First-principles data

formula & symmetry & case & theory & remark & threshold displacement energy (for any lasting damage) [eV] & threshold displacement energy (for a Frenkel pair, not necessarily of the struck atom) [eV] \\
\hline
AlAs & F-43m & PKA on the Al sublattice, 4-fold coordinated by As, 144 atoms in the cell, 0 K, knock-on direction ≈3° from [-1-1-1] and 68° from an outward bond vector, As atom 4.2 Å ahead and 2.1 Å off that line & r2SCAN molecular dynamics & not checked against measurements & 8.69 & 8.69 \\